DFT results

formula & space group & system & theory & remark & result \\
\hline
bare Cu2O (111) substrate & - & C atom (in C11H19O2; bonded to O and 2 C; one of 2 alike) of reacted 2,2,6,6-tetramethyl-3,5-heptanedione (enol) (split into C11H19O2 (on Cu) and H (on O)), coverage 0.81 per nm² & r²SCAN ΔSCF on r²SCAN+rVV10 geometries & not checked against measurements; another termination may be more stable; the surface is metastable, as it has a lower form; includes a rearrangement of the slab; other products may be lower; less sure, as electrons probably drifted into a level that the hole pulls down & core-level C 1s binding-energy shift (relative to C bonded to O and 2 C in gaseous Hthd, a mean over 2 such atoms) -0.65 eV; final-state (screening) part of the C 1s shift (relative to C bonded to O and 2 C in gaseous Hthd, a mean over 2 such atoms) -1.84 eV \\
W & Pm-3n & Br_i center, under 1 bar each of HBr and H2, if no compound forms & PBEsol on rescaled r²SCAN geometries & not checked against measurements & log₁₀ c_eq (dissolved Br atoms per host atom, T = 100 °C) -127.1; log₁₀ c_eq (dissolved Br atoms per host atom, T = 400 °C) -73.1; log₁₀ c_eq (dissolved Br atoms per host atom, T = 800 °C) -47.9 \\
NiAl & Pm-3m & Mn-C pair (Mn on Al's site and C off-centre on a vacant Ni site), CsCl type structure, 108-site supercell, 1.90 Å apart, on lattice sites 2.48 Å apart, sharing 3 host neighbours, C beside 1 Ni and 3 Al & RPBE on rescaled r²SCAN geometries & not checked against measurements; the lone C has another site of nearly the same energy; may include binding to the vacancy beside C & binding energy E_b (positive values indicate an attractive interaction) 0.682 eV \\
amorphous indium gallium zinc oxide with an atomic ratio of In:Ga:Zn = 1:3:6 & - & Zn atom (bonded to 4 O; 3.97 Å from the defect) at interstitial H (charge +1; as a hydroxyl; nearest metals Zn at 2.3 Å, Ga at 2.5 Å, Ga at 2.6 Å, Zn at 2.7 Å and Ga at 3.1 Å) & r2SCAN & such values missed their lab check; a learned potential made the glass & ⁶⁷Zn quadrupolar coupling constant C_Q 22.6 MHz; electric field gradient asymmetry parameter 0.51 \\
T-phase (P42/nmc) Hf0.5Zr0.5O2 (112) film with 8 layers of metal ions and vacuum on both sides & - & indexed on a 3.6 × 3.6 × 5.2 Å cell, Hf and Zr in alternate planes, at -1.5% biaxial strain, bare & HSE06 on r²SCAN+rVV10 geometries & not checked against measurements & unsigned vacuum potential jump ΔV_vac between opposite faces 0.01 eV \\
HfSiO4 & I41/amd & F on O's site next to interstitial H, charge -1, spin 1/2, about C1 symmetry, nucleus: Hf with 7 O at 2.16 to 2.34 Å and 1 F at 2.26 Å, with the most spin & DD-PBE0 on HSE06 geometries & hardly checked against measurements for such a metal; this charge is never the stable one; the orbital term is left out, and may be large; the isotropic part lacks core polarization & ¹⁷⁷Hf isotropic hyperfine parameter a_iso -35.0 MHz; dipolar ¹⁷⁷Hf hyperfine coupling constant T (A∥ = a_iso + 2T) -15.2 MHz \\
HfF4 (100) & - & ligand transfer F* + In(CH3)3 → CH3* + InF(CH3)2, which hands CH3 to a top Hf atom (originally bonded to 6 F), 1.52 nm² cell & RPBE//r²SCAN+rVV10 & not checked against measurements & energy of the most stable bound state found, relative to the separated reactants -0.23 eV; energy change from the most tightly bound state found to the separated products 1.28 eV \\
Si & - & Te_Si–Ge_Si complex, net spin 1 μB at charge +1 and 0 μB at charge 0 & r2SCAN & depends on the cell's size; such barriers missed their lab check, and real ones can be far lower & electron capture barrier from Marcus theory (initial charge state +1) 0.16 eV \\
6-cation-layer free-standing (10-10) slab of hexagonal wurtzite GaN (P63mc) & - & 2×1 cell, bare, doped with 1 Y for Ga per 33 Å² cell, dopants in the middle layers & r²SCAN+rVV10 & not checked against measurements & average change in bond vectors upon doping, cation layer 1 counted inward from the surface, mean over both sides 0.03 angstrom; average change in bond vectors upon doping, cation layer 2 counted inward from the surface, mean over both sides 0.07 angstrom; average change in bond vectors upon doping, cation layer 3 counted inward from the surface, mean over both sides 0.11 angstrom \\
*IrCl3 → *IrCl2 + *Cl on Ir(111) predosed with boron to 21.3 atoms nm⁻² & - & 1.03 nm² cell & harmonic transition-state theory on rev-vdW-DF2 & this method missed its lab check on clean surfaces' barriers; the barrier may be too high, as the path starts above the reactants' lowest state; the saddle has no imaginary mode on a rigid slab; the surface itself rearranges; the search may have missed a lower arrangement of the layer; may be too fast, as any rise to the separated fragments isn't counted & log10 of the reactive uptake coefficient per gas-surface collision at T = 300 °C 0.0 \\
CH3C(O)2CHC(CH2)O* on Rh(100) & - & - & r²SCAN+rVV10//rev-vdW-DF2 & the same calculation in rev-vdW-DF2 missed its lab check & formation energy relative to CH4(g), H2O(g) and H2(g) 4.76 eV \\
clean Re(0001) & - & ordered monolayer of the thiol C4H10S (R-SH → RS* + ½ H2, R = butyl) & r²SCAN+rVV10 on rev-vdW-DF2 geometries & this kind of calculation missed its lab check & grafting density giving the lowest per-molecule energy (of 3.81, 4.36 and 5.08) 3.81 molecules/nm² \\